Simulation summary

Calculations on hexagonal NdHBr2 (P6_3/mmc) with HSE06 (remark: 4f levels left out) yield a calculated min. direct gap of 4.63 eV. With HSE06, we obtain for tetragonal RbNa2Ca2Nb5O16 (P4/mmm) a calculated min. direct gap of 3.74 eV, a D_calc of 4.41 g cm⁻³ and a formation energy ΔEcp relative to the most competing phases of 37 meV atom⁻¹. Calculations on CF-type calcium monoaluminate with HSE06 yield a calculated min. direct gap of 6.76 eV, a D_calc of 4.00 g cm⁻³ and a formation energy ΔEcp relative to the most competing phases of 45 meV atom⁻¹. Measurements on CaAl2O4 (orthorhombic) find a density of 2.98 g/cm³ (single crystal). Calculations on monoclinic HfVO4 (C2/m) with HSE06 yield a calculated min. direct gap of 3.18 eV and a calculated band gap with SOC of 3.15 eV.